Q: What does MACE-MPA-0 (machine-learned potential) give for a neutral Ga-on-As antisite in InGaNAs [R3m] (28-atom cell, from the pure elements)?
A: The formation energy E_f is 1.3 eV.

Q: What does PBE give for scheelite-type zirconium germanate?
A: The E_form is -2.6 eV atom⁻¹.

Task: estimate the MACE-MPA-0 (machine-learned potential) result for a (101̄0)-oriented ε-tantalum nitride surface [P6̄2m, no. 189] (6.0 Å thick).
Answer: surface energy 2.6 J m-2

Q: What does PBEsol+D3(BJ) give for B3 aluminum arsenide?
A: The calculated largest gap near E_F is 1.453 eV and the calculated electronic gap between occupied and empty levels is 1.453 eV.
Experimentally, AlAs (F-43m) has a band gap of 2.16 eV (approximate).

Task: estimate the PBE+D3(BJ) result for monoclinic ZrSnS₄ [P2/m, no. 10].
Answer: E_form -1.0 eV atom⁻¹

Q: What does PBE give for the neutral Si(C) defect (next to 3 Si and 1 W) in hexagonal WSiC₂ [P6₃mc, no. 186] (supercell size: 32 atoms)?
A: The N(E) within ~0.4 eV of E_F is 0.436 states/eV per atom.

Task: estimate the PBEsol result for Se substituting for S in chalcopyrite CuInS2 [I-42d] (1 in 16).
Answer: calculated electronic gap between occupied and empty levels 0.016 eV

Q: What does PBEsol give for cubic NaLi₃TiSe₄ [P4̄3m, no. 215]?
A: The reciprocal of the direction-averaged inverse hole effective mass is 1.491 m₀.

Q: What does r2SCAN+rVV10 give for L12 PdAu₃ [Pm3̄m, no. 221]?
A: The mean atomic volume is 17 A^3/atom.

Task: estimate the LDA result for an ultrathin sheet of monoclinic Mo₂S₃Se [C2/m, no. 12] (2-layer slab).
Answer: IP 5.0 eV

Q: What does LDA give for the (111) surface of Pd [Fm-3m] (13.4 Å film)?
A: The N(E) within ~0.2 eV of E_F is 2.222 states/eV per atom.

Task: estimate the rigid-ion Morse (force field) result for triclinic SnSi₂GeO₈ [P1̄, no. 2].
Answer: mean atomic volume 9 A^3/atom

Q: What does LDA give for the (001) surface of Sc2InN3 [Immm] (14.4 Å film)?
A: The conduction band minimum below the vacuum level is 3.8 eV.

Task: estimate the PBE result for the (11-20) surface of MoP [P-6m2] (9.6 Å film).
Answer: vacuum work function 4.4 eV

Task: estimate the r²SCAN result for a (100)-oriented tetragonal RhNiAs surface [P4/nmm, no. 129] (5.3 Å thick).
Answer: vacuum work function 4.9 eV

Task: estimate the LDA result for the (110) surface of InGa [Pm-3m] (10.0 Å film).
Answer: vacuum work function 4.1 eV

Task: estimate the PET-OMat-S (machine-learned potential) result for rhombohedral InGaPAs [R3m, no. 160].
Answer: mean atomic volume 25 A^3/atom

Q: What does PBEsol give for the neutral Hᵢ defect in monoclinic TiNbAl₆ [C2/m, no. 12] (24-atom simulation cell, with respect to the elemental phases)?
A: The formation energy E_f is 0.0 eV.

Task: estimate the PBE result for the neutral Mnᵢ defect in rhombohedral manganese selenide [R3̄m, no. 166] (supercell size: 28 atoms).
Answer: displacement d_max of the most displaced host atom 0.260 Å

Q: What does PBE give for a (112̄0)-oriented rhombohedral PbCdSTe surface [R3m, no. 160] (4.3 Å thick)?
A: The IP is 5.3 eV.

Task: estimate the HSE06@PBE result for monoclinic Bi₄Se₅Te [C2/m, no. 12].
Answer: calculated band gap 0.6 eV

Q: What does HSE06@PBE give for an ultrathin sheet of hexagonal indium monosulfide [P6₃/mmc, no. 194] (3-layer slab)?
A: The calculated smallest valence-to-conduction band gap at the same k-point is 1.963 eV.
In the lab, bulk InS (β, orthorhombic) shows a smallest direct gap of 2.58 eV.

Task: estimate the LDA result for PtNiSi [F-43m].
Answer: N(E) within ~0.2 eV of E_F 0.513 states/eV per atom and mean magnitude of the group velocity on the Fermi surface 5.721 10⁵ m/s

Task: estimate the HSE06@PBE result for the C(N) defect (next to 2 Ge) in monoclinic NaLiGe₂Si₂N₆ [Cm, no. 8] (dopant: C, 16.7%).
Answer: calculated largest gap near E_F 2.229 eV, calculated electronic gap between occupied and empty levels 1.792 eV, total spin magnetic moment of the cell 1 μ_B and largest local magnetic moment (spin contribution) 0.234 μ_B

Task: estimate the PET-OMat-S (machine-learned potential) result for rhombohedral ZrWTi₂C₄ [R3̄m, no. 166].
Answer: Voigt–Reuss–Hill shear modulus 179.0 GPa, VRH Young's modulus 437.2 GPa, elastic stiffness coefficient c11 496.9 GPa, elastic stiffness coefficient c12 139.9 GPa, elastic stiffness coefficient c13 153.5 GPa and elastic stiffness coefficient c33 464.8 GPa

Q: What does HSE06@PBE give for an ultrathin sheet of monoclinic SnSSe [Pm, no. 6] (2-layer slab)?
A: The conduction band minimum below the vacuum level is 5.1 eV.

Q: What does PBE+D3(BJ) give for the Sb(W) defect (site 1 of 2) in orthorhombic W₂MoVS₈ [Pmm2, no. 25] (on 1 of 4 sublattice sites)?
A: The substitution energy is 5.3 eV.

Task: estimate the r²SCAN result for the (110) surface of Fe4Ni [I4/m] (13.3 Å film).
Answer: vacuum work function 3.9 eV

Q: What does r²SCAN give for TiFeCo2 [Fm-3m] (remark: doubtful)?
A: The N(E) within ~0.4 eV of E_F is 0.516 states/eV per atom and the spin polarization around the Fermi energy is 26.71 %.

Task: estimate the LDA result for an ultrathin sheet of trigonal TiSTe [P3m1, no. 156] (4-layer slab) (remark: doubtful).
Answer: N(E) within ~0.2 eV of E_F 0.398 states/eV per atom

Task: estimate the LDA+U result for an ultrathin sheet of orthorhombic Ti₂N₂FBr [Pmm2, no. 25] (1L) (remark: doubtful).
Answer: conduction band minimum below the vacuum level 5.2 eV

Q: What does PBE give for the neutral V(Ba) defect in tetragonal barium selenide [I4/mmm, no. 139] (32-atom supercell at -0.75% (001) epitaxial strain) (remark: doubtful: the moment doesn't fit the electron count, so bands are partly filled on this k-mesh)?
A: The total spin magnetic moment of the cell is 1.216 μ_B and the largest local magnetic moment (spin contribution) is 0.100 μ_B.